{"formula": "PbGe", "sg": "F-43m", "xc": "r2SCAN", "density of states within about 0.2 eV of the Fermi level [states/eV per atom]": 0.136}
{"formula": "ScRuCd2", "sg": "Fm-3m", "xc": "r2SCAN", "density of states within about 0.2 eV of the Fermi level [states/eV per atom]": 1.069, "mean Fermi velocity [10⁵ m/s]": 3.385}
{"formula": "Ru4GeSi", "sg": "P-6m2", "case": "under 6 GPa pressure", "xc": "PBE", "density of states within about 0.2 eV of the Fermi level [states/eV per atom]": 1.276, "spin polarisation near the Fermi level [%]": -21.90}
{"formula": "WNbO4", "sg": "Cmmm", "case": "-1% strain applied along the [010] axis", "xc": "LDA", "density of states within about 0.2 eV of the Fermi level [states/eV per atom]": 0.464, "energy relative to the unstrained cell [meV/atom]": 1.995, "uniaxial stress, positive in tension [GPa]": -5.789}
{"formula": "NiFe", "sg": "C2/m", "case": "-0.8% strain applied along the [001] axis", "experiment": "unstrained Fe0.5Ni0.5 (alloy, Fm-3m): ordered moment = 2.6 μB (for Fe, neutron diffraction and magnetometry)", "xc": "WC", "density of states within about 0.2 eV of the Fermi level [states/eV per atom]": 0.870, "mean Fermi velocity [10⁵ m/s]": 3.005, "spin polarisation near the Fermi level [%]": -60.81, "largest spin moment on one atom [μB]": 2.626}
{"formula": "ZrHfGe2", "sg": "Immm", "xc": "WC", "density of states within about 0.2 eV of the Fermi level [states/eV per atom]": 0.400, "mean Fermi velocity [10⁵ m/s]": 4.950}
{"formula": "HfMo2Se6", "sg": "P-3m1", "xc": "PBE", "density of states within about 0.2 eV of the Fermi level [states/eV per atom]": 0.381}
{"formula": "CoNbS4", "sg": "P-6m2", "xc": "r2SCAN+rVV10", "density of states within about 0.2 eV of the Fermi level [states/eV per atom]": 0.727}